DFT results

otherwise clean Si(001)-2×1, with one Ge atom just under the site, reaction SiH2Cl* → SiHCl* + H* (decomposition of an adsorbed fragment; the group's H moves to a surface Si atom that is three or more bonds from its site, and its Si atom bonds to a surface Si atom that is two bonds from its site) at the two atoms of one dimer (Si-SiH2Cl and Si-Cl), 2.36 nm² cell by transition-state theory on HSE06-D3(BJ)//r2SCAN+rVV10 (remark: r2SCAN+rVV10 missed its lab check on barriers; a bare dimer is flat rather than buckled in some state; a lower path may exist; a spin crossing wasn't calculated; its electronic state is in doubt) => log10[k(400 °C)/s⁻¹] 5.4, log10[k(600 °C)/s⁻¹] 7.1, log10[k(800 °C)/s⁻¹] 8.2, log10[k(1000 °C)/s⁻¹] 9.0
hydroxylated bixbyite In2O3(111) with 3.4 bridging OH/nm², reaction O-H* + SiH(NMe2)3 → O-SiH(NMe2)2* + HNMe2 (first ligand exchange), lateral cell area of 1.78 nm² by transition-state theory on rev-vdW-DF2//r2SCAN+rVV10 (remark: r2SCAN+rVV10 missed its lab check on barriers) => log10 k (s⁻¹) for barrier crossing from the adsorbed state, 100 °C 3.5, log10 k (s⁻¹) for barrier crossing from the adsorbed state, 200 °C 5.3, log10 k (s⁻¹) for barrier crossing from the adsorbed state, 300 °C 6.4, log10 k (s⁻¹) for barrier crossing from the adsorbed state, 400 °C 7.2
silanol-terminated alpha-cristobalite SiO2 (101) surface, 4.9 OH nm⁻², all single silanols, etch step (*CH2)(*O)2SiF + HF(g) + H2O(g) → (*O)2SiF2 + *CH3 + H2O(g) (HF breaking the Si-C back bond, with H2O as the proton's relay; CH2 in place of one of the site's O neighbours), A = 1.63 nm² per surface cell by transition-state theory on rev-vdW-DF2//r2SCAN+rVV10 (remark: r2SCAN+rVV10 missed its lab check on barriers) => log10 k (k in s⁻¹) at 25 °C, starting from the adsorbed state -24.7, log10 k (k in s⁻¹) at 250 °C, starting from the adsorbed state -9.2, log10 k (k in s⁻¹) at 600 °C, starting from the adsorbed state -0.9
Si(111) covered by 1 ML H (one per top Si atom), etch step (*Si)GeH2Cl + HF(g) + H2O(g) → *SiH + GeH2ClF(g) + H2O(g) (HF breaking the last Ge-Si back bond, with H2O as the proton's relay), A = 1.15 nm² per surface cell by transition-state theory on HSE06-D3(BJ)//r2SCAN+rVV10 (remark: r2SCAN+rVV10 missed its lab check on barriers) => log10 k (k in s⁻¹) at 25 °C, starting from the adsorbed state -20.7, log10 k (k in s⁻¹) at 250 °C, starting from the adsorbed state -7.2, log10 k (k in s⁻¹) at 600 °C, starting from the adsorbed state -0.1
β-Si3N4 (0001) slab with 6.0 surface NH2 and 6.0 surface NH per square nanometer, etch step (*N)2SiF2 + HF(g) + NH3(g) → (*N)SiF3 + *NH + NH3(g) (HF breaking the Si-N back bond, with NH3 as the proton's relay; once the site has reacted with 1 HF; the site also has a dative bond to *NH2), A = 1.50 nm² per surface cell by transition-state theory on ωB97M-V//r2SCAN+rVV10 (remark: r2SCAN+rVV10 missed its lab check on barriers) => log10 k (k in s⁻¹) at 25 °C, starting from the adsorbed state -12.7, log10 k (k in s⁻¹) at 250 °C, starting from the adsorbed state -2.0, log10 k (k in s⁻¹) at 600 °C, starting from the adsorbed state 3.7
otherwise clean GaN(10-10) surface, reaction H* + H* → H2(g) (recombinative desorption) at two bonded surface atoms (Al-H and N-H), lateral cell area of 1.32 nm² by transition-state theory on HSE06-D3(BJ)//r2SCAN+rVV10 (remark: r2SCAN+rVV10 missed its lab check on barriers) => log10[k(700 °C)/s⁻¹] 3.5, log10[k(900 °C)/s⁻¹] 5.2, log10[k(1100 °C)/s⁻¹] 6.4
hydroxylated α-Al2O3 substrate, (0001) face, bridging OH site density 15.3 nm⁻², reaction O-H* + O-GaMe2* → (O)2GaMe* + CH4 (later ligand exchange; following O-H* + GaMe3 → O-GaMe2* + CH4; the grafted Ga is bonded to one O and one OH of the surface), lateral cell area of 1.37 nm² by transition-state theory on rev-vdW-DF2//r2SCAN+rVV10 (remark: r2SCAN+rVV10 missed its lab check on barriers) => log10[k(100 °C)/s⁻¹] -1.9, log10[k(200 °C)/s⁻¹] 1.3, log10[k(300 °C)/s⁻¹] 3.4, log10[k(400 °C)/s⁻¹] 4.9
otherwise clean Al0.5Ga0.5As(110), reaction CH3* + H* → CH4(g) (recombinative desorption) at two bonded surface atoms (Ga-CH3 and As-H), 1.36 nm² cell by transition-state theory on rev-vdW-DF2//r2SCAN+rVV10 (remark: r2SCAN+rVV10 missed its lab check on barriers; a higher saddle may lie on the way; one random arrangement of the alloy) => log10[k(400 °C)/s⁻¹] 2.5, log10[k(550 °C)/s⁻¹] 4.4, log10[k(700 °C)/s⁻¹] 5.7
H-covered 4H-SiC(0001) with bilayer steps, apart from the reacting sites, reaction SiH3* + H* → SiH2* + H2(g) (elimination from an adsorbed fragment; the group's H leaves with the other site's H, and its Si atom bonds to that site) at two neighbouring atoms of a step's edge (C-SiH3 and C-H), lateral cell area of 2.62 nm² by transition-state theory on RPBE//r2SCAN+rVV10 (remark: not checked against measurements) => log10 kIS→TS (k in s⁻¹, IS = start of the path) at 1100 °C 2.1, log10 kIS→TS (k in s⁻¹, IS = start of the path) at 1350 °C 3.9, log10 kIS→TS (k in s⁻¹, IS = start of the path) at 1600 °C 5.3
Ir(111) surface, no adsorbates or surface termination groups, reaction C5H5* → C5H4* + H* (ligand's decomposition on a metal; following CpH → C5H5* + H), lateral cell area of 1.02 nm² by transition-state theory on r2SCAN+rVV10 => log10[k(100 °C)/s⁻¹] -1.0, log10[k(200 °C)/s⁻¹] 2.1, log10[k(300 °C)/s⁻¹] 4.1, log10[k(400 °C)/s⁻¹] 5.5
clean Si(001)-(2×1) with one Ga atom in the nearest equivalent top-layer site not bonded to the reaction site, reaction GeH4(g) → GeH3* + H* (dissociative adsorption) at the two atoms of one dimer (bare Si and bare Si), lateral cell area of 2.36 nm² by transition-state theory on r2SCAN+rVV10 (remark: this method missed its lab check on barriers) => log10 k (s⁻¹) for barrier crossing from the adsorbed state, 800 °C 9.7, log10 k (s⁻¹) for barrier crossing from the adsorbed state, 1000 °C 10.0
otherwise clean Ge(001)-2×1, reaction SiH3* → SiH2* + H* (decomposition of an adsorbed fragment; the group's H moves to a surface Ge atom that is bonded to its site, and its Si atom bonds to a surface Ge atom that is bonded to its site) at neighbouring atoms of two dimers in one row (Ge-SiH3 and Ge-H), 2.56 nm² cell by transition-state theory on r2SCAN+rVV10 (remark: this method missed its lab check on barriers; a state with two lone dangling bonds may have a lower, spin-polarized form) => log10[k(300 °C)/s⁻¹] 7.2, log10[k(400 °C)/s⁻¹] 7.9, log10[k(500 °C)/s⁻¹] 8.4
AlN(0001) (top-layer Al sites: 75% Al-OH, 25% Al-H2O), etch step *Al + *OH + HF(g) + H2O(g) → *Al-F + H2O(g) + H2O(g) (HF turning OH into H2O, with H2O as the proton's relay), 1.00 nm² slab model by transition-state theory on r2SCAN+rVV10 (remark: not checked against measurements; a lower path may exist; other bonds change too; the polar slab has an unscreened field; the products lie above the transition state; the surface is metastable, as it has a lower form) => log10 of the rate constant of crossing the barrier in s⁻¹ (from an intermediate, 25 °C) 1.4, log10 of the rate constant of crossing the barrier in s⁻¹ (from an intermediate, 250 °C) 6.5, log10 of the rate constant of crossing the barrier in s⁻¹ (from an intermediate, 600 °C) 9.3
α-AlF3(01-12) plus one AlF3 unit, ligand transfer F* + AlCl(CH3)2 → CH3* + AlFCl(CH3), which hands CH3 to the added Al atom (originally bonded to 5 F), A = 1.92 nm² per surface cell by transition-state theory on ωB97M-V//r2SCAN+rVV10 (remark: r2SCAN+rVV10 missed its lab check on barriers; a higher saddle may lie on the way; the barrier may be largely the molecule's release from another site; the products lie above the transition state) => log10 k (k in s⁻¹) at 150 °C, starting from the adsorbed state -9.8, log10 k (k in s⁻¹) at 250 °C, starting from the adsorbed state -5.4, log10 k (k in s⁻¹) at 350 °C, starting from the adsorbed state -2.4
clean GaAs(110) surface, reaction Zn (adatom) + Ga (top layer) → Zn (top layer) + Ga (adatom) (an adatom's exchange into the top layer), lateral cell area of 1.35 nm² by transition-state theory on r2SCAN+rVV10 (remark: not checked against measurements) => log10[k(400 °C)/s⁻¹] 4.5, log10[k(550 °C)/s⁻¹] 6.0, log10[k(700 °C)/s⁻¹] 7.1
H-passivated GaN(0001), except at the reaction site, reaction GaCl3(g) + NH2* → NH(GaCl2)* + HCl(g) (exchange with a surface group; the two bonds swap partners) at a surface Ga atom, 0.75 ML H coverage, H on an adjacent Ga, 1.05 nm² surface cell by transition-state theory on HSE06-D3(BJ)//r2SCAN+rVV10 (remark: not checked against measurements; the products lie above the transition state; the surface rearranged as it relaxed) => log10 k (s⁻¹) for barrier crossing from the adsorbed state, 700 °C 4.7, log10 k (s⁻¹) for barrier crossing from the adsorbed state, 900 °C 6.2, log10 k (s⁻¹) for barrier crossing from the adsorbed state, 1100 °C 7.2
clean Si(001)-2×1, strained by +1.5% in its plane, reaction P (adatom) + Si (top layer) → P (top layer) + Si (adatom) (an adatom's exchange into the top layer), 2.44 nm² cell by transition-state theory on RPBE//r2SCAN+rVV10 (remark: not checked against measurements; a bare dimer is flat rather than buckled in some state; on this stretched face a flat dimer may be lower) => log10[k(400 °C)/s⁻¹] 6.0, log10[k(600 °C)/s⁻¹] 7.6, log10[k(800 °C)/s⁻¹] 8.6, log10[k(1000 °C)/s⁻¹] 9.3
clean Ge(001)-(2×1) surface, reaction P (adatom) + Ge (top layer) → P (top layer) + Ge (adatom) (an adatom's exchange into the top layer), lateral cell area of 2.56 nm² by transition-state theory on r2SCAN+rVV10 (remark: not checked against measurements) => log10[k(300 °C)/s⁻¹] 7.0, log10[k(400 °C)/s⁻¹] 7.9, log10[k(500 °C)/s⁻¹] 8.5
clean Si(001)-2x1, one subsurface Sb just under the site, reaction GeH4(g) → GeH3* + H* (dissociative adsorption) at the two atoms of one dimer (bare Si and bare Si), lateral cell area of 2.36 nm² by transition-state theory on rev-vdW-DF2//r2SCAN+rVV10 (remark: r2SCAN+rVV10 missed its lab check on barriers; a barrierless path may exist) => log10 k (s⁻¹) for barrier crossing from the adsorbed state, 800 °C 10.3
clean InN(11-20), reaction Zn (adatom) + In (top layer) → Zn (top layer) + In (adatom) (an adatom's exchange into the top layer), 1.40 nm² cell by transition-state theory on r2SCAN+rVV10 (remark: not checked against measurements) => log10[k(400 °C)/s⁻¹] 3.6, log10[k(550 °C)/s⁻¹] 5.3, log10[k(700 °C)/s⁻¹] 6.4
clean Si(001)-2x1, one subsurface As just under the site, reaction Si2H6(g) → Si2H5* + H* (dissociative adsorption) at the two atoms of one dimer (bare Si and bare Si), lateral cell area of 2.36 nm² by transition-state theory on rev-vdW-DF2//r2SCAN+rVV10 (remark: r2SCAN+rVV10 missed its lab check on barriers; a lower path may exist) => log10 k (s⁻¹) for barrier crossing from the adsorbed state, 800 °C 10.1, log10 k (s⁻¹) for barrier crossing from the adsorbed state, 1000 °C 10.4
Re(0001) with 1.0 O/nm² on the terrace, etch step *ReO2 + *O → ReO3(g) (the Re is an adatom, and takes O from the terrace), A = 1.05 nm² per surface cell by transition-state theory on rev-vdW-DF2//r2SCAN+rVV10 (remark: not checked against measurements; a higher saddle may lie on the way; the products lie above the transition state) => lg(k/s⁻¹) for passage over the barrier at 25 °C -7.1, lg(k/s⁻¹) for passage over the barrier at 250 °C 1.6, lg(k/s⁻¹) for passage over the barrier at 600 °C 6.2
Nb(110) with 0.8 F/nm² on the terrace, etch step *NbF2 + *F → NbF3(g) (the Nb is an adatom, and takes F from the terrace), A = 1.23 nm² per surface cell by transition-state theory on r2SCAN+rVV10 (remark: not checked against measurements; the products lie above the transition state) => lg(k/s⁻¹) for passage over the barrier at 25 °C 0.6, lg(k/s⁻¹) for passage over the barrier at 250 °C 6.0, lg(k/s⁻¹) for passage over the barrier at 600 °C 8.9
otherwise clean GaAs(001)-β2(2×4), reaction AsH2* + H* → AsH* + H2(g) (elimination from an adsorbed fragment; the group's H leaves with the other site's H) at a threefold atom at the trench's edge and the dimer atom that it bears (Ga-AsH2 and As-H), 2.55 nm² cell by transition-state theory on RPBE//r2SCAN+rVV10 (remark: not checked against measurements) => log10[k(400 °C)/s⁻¹] 2.1, log10[k(550 °C)/s⁻¹] 4.2, log10[k(700 °C)/s⁻¹] 5.8